We ran PBEsol on ZrNbMo2Si2 [Pmn21] and found that its near-Fermi-level density of states (DOS, window half-width ≈ 0.4 eV) is 0.600 states/eV per atom.
We ran HSE06 on LaFeAl₃ [#221] and found that its near-Fermi-level density of states (DOS, window half-width ≈ 0.4 eV) is 0.239 states/eV per atom.
We ran r²SCAN on Pd2AlGa [P4/mmm] (1 + 1 superlattice) and found that its near-Fermi-level density of states (DOS, window half-width ≈ 0.4 eV) is 0.331 states/eV per atom, its G_VRH is 42.06 GPa, its VRH Young's modulus is 116.2 GPa, its ν (Hill average) is 0.381, its longitudinal wave speed c_L in a polycrystal is 4.945 km s⁻¹ and its v_t (polycrystal) is 2.166 km s⁻¹.
We ran r²SCAN on TaNbGa [#107] and found that its near-Fermi-level density of states (DOS, window half-width ≈ 0.4 eV) is 0.788 states/eV per atom.
We ran vdW-DF on TaNbFe₄Pt₂ [#123] (1 + 1 superlattice) and found that its near-Fermi-level density of states (DOS, window half-width ≈ 0.4 eV) is 0.810 states/eV per atom, its spin polarisation of the electronic states near the Fermi level is -56.71 % and its maximum atom-resolved spin moment is 1.675 Bohr magnetons.
We ran r²SCAN on CVMo [P3m1] (3 + 3 superlattice) and found that its near-Fermi-level density of states (DOS, window half-width ≈ 0.4 eV) is 0.515 states/eV per atom.
When alpha-MnSe [Fm-3m] is calculated with AM05 (remark: not the ground state), the near-Fermi-level density of states (DOS, window half-width ≈ 0.4 eV) is 0.618 states/eV per atom, the spin polarisation of the electronic states near the Fermi level is -33.47 % and the maximum atom-resolved spin moment is 4.286 Bohr magnetons.
We ran HSE12 on CaLaTe₂ [#123] and found that its near-Fermi-level density of states (DOS, window half-width ≈ 0.4 eV) is 0.304 states/eV per atom.
When Mg2SiAl2 [P2/m] is calculated with MS0, the near-Fermi-level density of states (DOS, window half-width ≈ 0.4 eV) is 0.366 states/eV per atom.
We ran WC on La₂VWN₄ [#123] (1 + 1 superlattice) and found that its near-Fermi-level density of states (DOS, window half-width ≈ 0.4 eV) is 0.358 states/eV per atom.
When Ti₆SnGeN₂ [#38] (1 + 1 superlattice) is calculated with r2SCAN+SOC, the near-Fermi-level density of states (DOS, window half-width ≈ 0.4 eV) is 0.587 states/eV per atom.
When ordered Ti₃Te₀.₅S₀.₅ [#12] (2 + 2 superlattice) is calculated with r2SCAN+SOC, the near-Fermi-level density of states (DOS, window half-width ≈ 0.4 eV) is 0.820 states/eV per atom.